Calculated properties

methylated amorphous SiO2 (a model of SiOCH), with 2.8 Si-CH3 and 1.4 OH per nm², tetrakis(dimethylamido)hafnium adsorbed on a full inhibitor layer of butylphosphonic acid (bound by BuPO3H2 + OH* → PC4H10O3* + H2O; 0.7 per nm²), 1.45 nm² cell by transition-state theory on r2SCAN+rVV10 (remark: not checked against measurements; one patch of a glass that a learned potential made; the slab may have a lower form; with estimated vibrations) → Arrhenius activation energy for molecular desorption (250 °C) 0.67 eV, log10(ν$_{des}$ / s⁻¹) for desorption of the intact molecule at 250 °C 19.1, decadic logarithm of the molecular desorption rate constant in s⁻¹ at 150 °C 11.1, decadic logarithm of the molecular desorption rate constant in s⁻¹ at 250 °C 12.6
amorphous Al$_{2}$O$_{3}$ with 7.2 OH/nm², isopropoxodimethylaluminium adsorbed on a full inhibitor layer of bis(dimethylamino)dimethylsilane (bound by SiMe2(NMe2)2 + H* → SiC4H12N* + C2H7N; 1.8 per nm²), less one molecule per cell,, surface cell area 1.11 nm² by transition-state theory on ωB97M-V//r2SCAN+rVV10 (remark: not checked against measurements; one patch of a glass that a learned potential made; the slab has a lower form; with estimated vibrations) → Arrhenius activation energy for molecular desorption (250 °C) 2.41 eV, decadic logarithm of the molecular desorption rate constant in s⁻¹ at 150 °C -8.1, decadic logarithm of the molecular desorption rate constant in s⁻¹ at 250 °C -2.6, decadic logarithm of the molecular desorption rate constant in s⁻¹ at 350 °C 1.1
bare W(110), (cyclopentadienyl)tris(dimethylamido)hafnium adsorbed on a full inhibitor layer of aniline (bound by aniline → C6H6N* + ½ H2; 2.0 per nm²), less one molecule per cell,, 1.48 nm² cell by transition-state theory on optB88-vdW//r2SCAN+rVV10 (remark: not checked against measurements; with estimated vibrations) → Arrhenius activation energy for molecular desorption (250 °C) 2.00 eV, decadic logarithm of the molecular desorption rate constant in s⁻¹ at 150 °C 0.2, decadic logarithm of the molecular desorption rate constant in s⁻¹ at 250 °C 4.8, decadic logarithm of the molecular desorption rate constant in s⁻¹ at 350 °C 7.8
Mo (110), bare, bis(ethylbenzene)molybdenum adsorbed on a full inhibitor layer of bis(dimethylamino)dimethylsilane (bound by SiMe2(NMe2)2 → SiC6H17N2* + ½ H2; 2.0 per nm²), surface cell area 1.54 nm² by transition-state theory on optB88-vdW//r2SCAN+rVV10 (remark: not checked against measurements; a structure isn't fully relaxed; with estimated vibrations) → Arrhenius activation energy for molecular desorption (250 °C) 0.97 eV, decadic logarithm of the molecular desorption rate constant in s⁻¹ at 150 °C 6.9, decadic logarithm of the molecular desorption rate constant in s⁻¹ at 250 °C 9.1, decadic logarithm of the molecular desorption rate constant in s⁻¹ at 350 °C 10.6
Ru (0001), bare, RuO4 adsorbed on a full inhibitor layer of (dimethylamino)trimethylsilane (bound by SiMe3(NMe2) → SiC5H14N* + ½ H2; 1.9 per nm²), less one molecule per cell,, surface cell area 1.57 nm² by transition-state theory on r2SCAN+rVV10 (remark: not checked against measurements; with estimated vibrations) → Arrhenius activation energy for molecular desorption (250 °C) 4.30 eV, log10(ν$_{des}$ / s⁻¹) for desorption of the intact molecule at 250 °C 17.7, decadic logarithm of the molecular desorption rate constant in s⁻¹ at 150 °C -33.6, decadic logarithm of the molecular desorption rate constant in s⁻¹ at 250 °C -23.7, decadic logarithm of the molecular desorption rate constant in s⁻¹ at 350 °C -17.1
amorphous Si3N4 with 4.3 NH2 and 4.3 NH per nm², 1-octanethiol adsorbed, 2.33 nm² cell by transition-state theory on optB88-vdW//r2SCAN+rVV10 (remark: not checked against measurements; one patch of a glass that a learned potential made; the slab has a lower form) → Arrhenius activation energy for molecular desorption (250 °C) 1.14 eV, decadic logarithm of the molecular desorption rate constant in s⁻¹ at 150 °C 5.8, decadic logarithm of the molecular desorption rate constant in s⁻¹ at 250 °C 8.4, decadic logarithm of the molecular desorption rate constant in s⁻¹ at 350 °C 10.1, decadic logarithm of the molecular desorption rate constant in s⁻¹ at 450 °C 11.3
amorphous HfO$_{2}$ with 6.7 OH/nm², bis(ethylcyclopentadienyl)ruthenium adsorbed on a full inhibitor layer of butylphosphonic acid (bound by BuPO3H2 + OH* → PC4H10O3* + H2O; 3.3 per nm²), surface cell area 1.19 nm² by transition-state theory on ωB97M-V//r2SCAN+rVV10 (remark: not checked against measurements; one patch of a glass that a learned potential made; with estimated vibrations) → Arrhenius activation energy for molecular desorption (250 °C) 0.82 eV, decadic logarithm of the molecular desorption rate constant in s⁻¹ at 150 °C 8.4, decadic logarithm of the molecular desorption rate constant in s⁻¹ at 250 °C 10.3, decadic logarithm of the molecular desorption rate constant in s⁻¹ at 350 °C 11.6
amorphous TiO$_{2}$ with 4.1 OH/nm², MoCl5 adsorbed on a full inhibitor layer of acetylacetone (enol) (bound by Hacac + OH* → C5H7O2* + H2O; 2.0 per nm²), less one molecule per cell,, surface cell area 1.46 nm² by transition-state theory on optB88-vdW//r2SCAN+rVV10 (remark: not checked against measurements; one patch of a glass that a learned potential made; with estimated vibrations) → Arrhenius activation energy for molecular desorption (400 °C) 1.20 eV, decadic logarithm of the molecular desorption rate constant in s⁻¹ at 250 °C 5.7, decadic logarithm of the molecular desorption rate constant in s⁻¹ at 400 °C 8.2, decadic logarithm of the molecular desorption rate constant in s⁻¹ at 550 °C 9.9
Cu (111), bare, (cyclopentadienyl)tris(dimethylamido)hafnium adsorbed on a full inhibitor layer of trichloro(propyl)silane (bound by Si(nPr)Cl3 → SiC3H7Cl2* + Cl*; 2.0 per nm²), surface cell area 1.48 nm² by transition-state theory on r2SCAN+rVV10 (remark: not checked against measurements; with estimated vibrations) → Arrhenius activation energy for molecular desorption (250 °C) 0.74 eV, log10(ν$_{des}$ / s⁻¹) for desorption of the intact molecule at 250 °C 19.1, decadic logarithm of the molecular desorption rate constant in s⁻¹ at 150 °C 10.3, decadic logarithm of the molecular desorption rate constant in s⁻¹ at 250 °C 12.0
bare TiN(100), benzotriazole adsorbed, 1.16 nm² cell by transition-state theory on r2SCAN+rVV10 (remark: not checked against measurements) → Arrhenius activation energy for molecular desorption (250 °C) 1.59 eV, log10(ν$_{des}$ / s⁻¹) for desorption of the intact molecule at 250 °C 18.2, decadic logarithm of the molecular desorption rate constant in s⁻¹ at 150 °C -0.8, decadic logarithm of the molecular desorption rate constant in s⁻¹ at 250 °C 2.8, decadic logarithm of the molecular desorption rate constant in s⁻¹ at 350 °C 5.3, decadic logarithm of the molecular desorption rate constant in s⁻¹ at 450 °C 7.0